La₃MnGaSe₇ (P6₃), neutral Ga(La) defect, 24-atom simulation cell, with respect to the elemental phases; PBEsol (remark: not the ground state); E_f 5.10 eV
Sn₄SeTe₃ (Cmmm), neutral V(Se) defect, 32-atom simulation cell, with respect to the elemental phases; HSE06 (remark: doubtful: it includes the strain energy of another functional's geometry); E_f 2.42 eV
Au₂AgIn₂ (Pmmn), neutral Inᵢ defect, 30-atom simulation cell, with respect to the elemental phases; PBEsol; E_f 0.52 eV
Y₂Ir₃Ga (R3̄m), neutral V(Ga) defect, 24-atom simulation cell, with respect to the elemental phases; r2SCAN; E_f 3.03 eV
Y₃MoC₃ (Cmcm), neutral V(Y) defect (site 1 of 2), 28-atom simulation cell, with respect to the elemental phases; LDA (remark: doubtful: it includes the strain energy of another functional's geometry); E_f 5.12 eV
SrMgNiGa (R3m), neutral Ni(Mg) defect, 32-atom simulation cell, with respect to the elemental phases; MACE-MPA-0 (machine-learned potential); E_f -0.08 eV
Ti3VC2P2 (P3m1), neutral V-on-Ti antisite (site 3 of 3), 32-atom cell, from the pure elements; r2SCAN+D3(BJ); E_f 0.70 eV
La₅Ge₂Te (Fmmm), neutral Ge(Te) defect, 32-atom simulation cell, with respect to the elemental phases; HSE06 (remark: doubtful: it includes the strain energy of another functional's geometry); E_f 1.42 eV